Q: What does phonons alone in PBEsol, with the spins held in order, at 300 K give for Fe2 Ir3 Sn1 (space group Cmmm)?
A: The phonon contribution to the electrical resistivity at room temperature is 51.17 micro-ohm cm and the electronic mean free path ℓ (300 K, phonon scattering only) is 3.0 nm.

Task: estimate the phonons alone in r2SCAN, at 300 K result for B8 Sc3 Ti1 (space group P6/mmm) (spin-orbit: if heavy).
Answer: phonon contribution to the electrical resistivity at room temperature 11.11 micro-ohm cm and electron λ_mfp (300 K, r2SCAN, any SOC correction applied) 12.6 nm

Task: estimate the the Boltzmann equation for a metal (on r2SCAN's electron-phonon coupling, with PBEsol's spin-orbit correction) result for Ta2GaC MAX phase (space group P63/mmc) (spin-orbit: if heavy).
Answer: phonon contribution to the electrical resistivity at room temperature 22.03 micro-ohm cm, electrical resistivity due to phonon scattering at room temperature in the direction of highest conductivity (r²SCAN plus any spin-orbit coupling correction) 16.35 micro-ohm cm, r2SCAN electrical resistivity anisotropy ratio (max/min, including any SOC correction) 4.41, electron λ_mfp (300 K, r2SCAN, any SOC correction applied) 6.7 nm, Drude relaxation time at room temperature (r2SCAN, with any spin-orbit correction) 9.4 fs and r2SCAN resistivity of a square wire of width 8 nm at room temperature, including any spin-orbit correction 25.6 micro-ohm cm

Q: What does phonons alone in r2SCAN, at 300 K give for B4 Li1 Y1 (space group Cmmm) (spin-orbit: if heavy)?
A: The phonon contribution to the electrical resistivity at room temperature is 32.24 micro-ohm cm and the electron λ_mfp (300 K, r2SCAN, any SOC correction applied) is 5.9 nm.